Calculated properties

| compound | case | method | Mo 4d weight in the excess-electron MO of the fragmented anion [%] | Cl 3p weight in the excess-electron MO of the fragmented anion [%] | RMS radius of the excess-electron orbital in the fragmented anion [Å] |
|---|---|---|---|---|---|
| gaseous MoCl5(NHtBu) | name: (tert-butylamido)pentachloromolybdenum | ωB97M-V//ωB97X-D3(BJ) | 69 | 28 | 1.6 |